Computed values

alpha-quartz SiO2 in No. 154, B–Cu defect pair (B_Si–Cu_i), charge +1, spin 1/2, about C1 symmetry, nucleus: O with 2 Si at 1.65 to 1.66 Å, 2.44 Å from the atom with the most spin by r2SCAN on HSE06 geometries -> quadrupole coupling eQVzz/h of ¹⁷O -4.65 MHz, net spin on the atom (in its Voronoi cell) 0.043 electrons
monoclinic HfO2 in No. 14, C in an interstitial position (C_i), charge -1, spin 1/2, about C1 symmetry, nucleus: O with 4 Hf at 2.12 to 2.32 Å, 2.64 Å from the atom with the most spin by HSE06 (remark: this charge is never the stable one; the sign means little, as η is near 1) -> quadrupole coupling eQVzz/h of ¹⁷O 0.52 MHz, field-gradient asymmetry η 0.96